DFT results

the reaction 4/3 RuOF4(g) + 2/3 Si2H6(g) → Ru(s) + 1/3 RuO4(g) + 4/3 SiF4(g) + 2 H2(g) was studied in RPBE//rev-vdW-DF2 (remark: this method missed its lab check, putting depositions too far uphill), where its electronic contribution to the reaction energy equals -10.38 eV, its reaction free energy at 200 °C with each gas at 1 bar equals -11.11 eV, its reaction free energy at 300 °C with each gas at 1 bar equals -11.25 eV and its reaction free energy at 400 °C with each gas at 1 bar equals -11.39 eV.
H loss from SiH3N(C(CH3)(NCH(CH3)2))(CH(CH3)2)* to give SiH2N(C(CH3)(NCH(CH3)2))(CH(CH3)2)* and H* on Ni-terminated δ-Ni2Si(100) (cell with b < a < c) was studied in harmonic transition-state theory on rev-vdW-DF2 (remark: this method missed its lab check on barriers; it probably has a faster way to split), where its log10 of the backward rate constant in site⁻¹ s⁻¹ at 300 °C and unit coverages equals 9.6 and its log10 of the reactive sticking coefficient at 300 °C equals 0.0.
the gas-phase reaction AlMeCl2 + HF → AlFCl2 + CH4 was studied in transition-state theory on ωB97M-V//PBE0-D3(BJ) (remark: not checked against measurements; the reactants first form a complex; the barrier from the reactants' complex may be much higher), where its log10 k_eff (s⁻¹) per molecule at 100 Pa co-reactant pressure and 200 °C equals 4.4, its log10 k_eff (s⁻¹) per molecule at 100 Pa co-reactant pressure and 300 °C equals 4.2 and its log10 k_eff (s⁻¹) per molecule at 100 Pa co-reactant pressure and 400 °C equals 4.0.
Within ωB97M-V//ωB97X-D3(BJ), the gas-phase dissociative electron attachment e⁻ + CF3CH2OH → CF2CH2OH + F⁻ (parent molecule: 2,2,2-trifluoroethanol) (remark: not checked against measurements) is found to have a 0 K thermochemical limit for the reaction of 2.12 eV.
Within HSE06, an N dangling bond (backed by three Ga) with added H near the interface of SiO2 on GaN(1-100) (depth in GaN = 1.0 Å, relative to interface 1) (remark: one site in one model) is found to have a total spin magnetic moment (q = 0) of 0.00 Bohr magnetons.
polar orthorhombic (Pca21) HfO2 with 12.5% Ce on the cation sites, the dopants clustered on neighbouring sites (σ = 0, Hf28Ce4O64 simulation cell, monodomain, direction 1 = longest axis, direction 3 = +P defined from the fluorite structure) was studied in PBEsol (remark: not checked against measurements), where its stiffness matrix element C11 equals 358 GPa, its stiffness matrix element C22 equals 385 GPa, its stiffness matrix element C33 equals 377 GPa, its stiffness matrix element C23 equals 135 GPa, its stiffness matrix element C13 equals 121 GPa and its stiffness matrix element C12 equals 147 GPa.
The reaction [C2H3O2]* + AlMe3 → Me* + [C2H3O2]AlMe2* (AlMe3 = trimethylaluminium) at a full inhibitor layer of acetic acid (bound by AcOH → C2H3O2* + ½ H2; 6.7 per nm²), less one molecule per cell, on bare Cu(111) (1.48 nm² cell, gas at 10 Pa) was studied in transition-state theory on rev-vdW-DF2//r2SCAN+rVV10 (remark: not checked against measurements; with estimated vibrations), where its log k (base 10, k in s⁻¹) for the surface reaction from the adsorbed state at 250 °C equals 6.2.
Within HSE06//r2SCAN+rVV10, bare α-Al2O3(1-102) (remark: a thin slab's edges, which may be those of its other face) is found to have an E_VBM − E_vac of -7.35 eV and a CBM vs. vacuum of -1.57 eV.
S at the Σ3(111)[1-10] coherent twin boundary in fcc Rh (solute coverage of 1.33 nm⁻²) was studied in RPBE (remark: the same calculation in r2SCAN missed its lab check), where its segregation energy at the most stable site, relative to the most stable site in bulk Rh (negative = bound) equals -0.08 eV.
Within r2SCAN+rVV10, the reaction Si-H* + BuSH → Si-SBu* + H2 (BuSH = butanethiol) on α-cristobalite SiO2(101) (Si-H coverage 4.9 nm⁻²) (in-plane cell area 1.63 nm²) is found to have a H-H separation at the saddle point (bond formed in the reaction) of 1.14 Å, a dTS(S–Si) of the bond formed in the reaction of 2.44 Å, a dTS(Si–H) of the bond cleaved in the reaction of 1.67 Å, a dTS(S–H) of the bond cleaved in the reaction of 1.52 Å, a lower bound on the saddle-point imaginary frequency of 1038 1/cm and a zero-point energy of the transition state less that of the separated reactants of -0.05 eV.
Within LAK on r2SCAN geometries, an In atom (neighbours O at 2.05, 2.11, 2.12, 2.12 and 2.32 Å; nearest metal Zn at 3.23 Å; 2.29 Å from the defect) at an O vacancy (charge +1; the missing O was bonded to 3 In and 1 Ga; nearest metals In at 2.1 Å, In at 2.3 Å, Ga at 2.7 Å, In at 2.8 Å and In at 3.6 Å) in amorphous InGaZnO4 cooled from the melt at 270 K/ps (remark: a learned potential made the glass; it may ionize in a larger cell; this form is never the stable one in HSE06) is found to have a s-projected atomic spin population (PAW sphere) of 0.003 electrons, a p-electron spin moment of the atom within its PAW sphere of 0.002 electrons and a d-orbital spin population in the atom's PAW sphere of 0.003 electrons.
the gas-phase dissociative ionization e⁻ + CoMe(CO)3 → CoMe(CO)2⁺ + CO + 2 e⁻ was studied in ωB97M-V//ωB97X-D3(BJ) (remark: not checked against measurements; far from the other functionals; the double hybrid and the other functionals disagree; a ground state's spin is unsure), where its 0 K thermochemical limit for the reaction equals 8.30 eV.
Within DD-PBE0, the F_O defect in a-In-Ga-Zn-O with a cation ratio of In:Ga:Zn = 3:1:2 (O site with d(O–Ga) = 1.95 Å and d(O–In) = 2.08, 2.19, 2.27 Å in the defect-free cell, εF at CBM, μ = ½E(F2) and ½E(O2)) (remark: a learned potential made the glass; not checked against measurements; one site in one model) is found to have an E^f (q = +1) of -0.30 eV and an E^f (q = -1) of -0.51 eV.
The initial uptake of HfCl4 after the inhibitor thiophene (100 Pa; a full layer wherever it stays) on pristine Ru(0001) compared to a-HfO2 with a surface OH density of 6.7 per nm² (precursor partial pressure 10 Pa) was studied in transition-state theory on rev-vdW-DF2//r2SCAN+rVV10 (no better than guessing on published processes) (remark: this method missed its lab check on sticking probabilities; first steps on ideal surfaces, not a film's selectivity; one patch of a glass that a learned potential made; the limits are for a further step that takes 1 s or no time; this approach missed its lab check on selectivity; uptake on HfO2 may be too high; uptake on Ru(0001) is rough), where its lower bound on the uptake rate on Ru(0001) relative to that on HfO2 at 150 °C, as log10 equals -8.0, its lower bound on the uptake rate on Ru(0001) relative to that on HfO2 at 250 °C, as log10 equals -9.7, its lower bound on the uptake rate on Ru(0001) relative to that on HfO2 at 350 °C, as log10 equals -10.9, its upper limit of log10 of the uptake rate on Ru(0001) over that on HfO2 at 150 °C equals 0.0, its upper limit of log10 of the uptake rate on Ru(0001) over that on HfO2 at 250 °C equals 0.0 and its upper limit of log10 of the uptake rate on Ru(0001) over that on HfO2 at 350 °C equals -0.2.
An O atom (bonded to 2 In and 2 Zn; 4.00 Å from the defect) at interstitial H (charge -1; as H on metal; nearest metals Zn at 1.6 Å, In at 2.1 Å, In at 2.3 Å, Zn at 2.6 Å and Zn at 3.1 Å) in non-crystalline In-Zn oxide of metal composition In:Zn = 1:1 was studied in r²SCAN (remark: such values missed their lab check; a learned potential made the glass; usually not the lowest form at this charge; includes a lasting rearrangement of the glass; the sign means little, as η is near 1), where its nuclear quadrupole coupling constant C_Q of ¹⁷O equals 1.35 MHz and its quadrupolar asymmetry parameter ηQ equals 0.95.
Pb on Ga's site in zinc-blende GaAs [F-43m] (charge +1, no free-carrier scattering, 1e20 defects/cm³) was studied in r2SCAN + T-matrix and Boltzmann transport (remark: this method missed its lab check on dopants that give free carriers; the defect's scattering is probably a little low), where its average inverse relaxation time for phonon-defect scattering at 0.5 THz equals 0.054 ns⁻¹, its average inverse relaxation time for phonon-defect scattering at 1 THz equals 1.9 ns⁻¹, its average inverse relaxation time for phonon-defect scattering at 1.5 THz equals 120 ns⁻¹, its average inverse relaxation time for phonon-defect scattering at 2 THz equals 50 ns⁻¹, its average inverse relaxation time for phonon-defect scattering at 3 THz equals 34 ns⁻¹ and its average inverse relaxation time for phonon-defect scattering at 4 THz equals 11 ns⁻¹.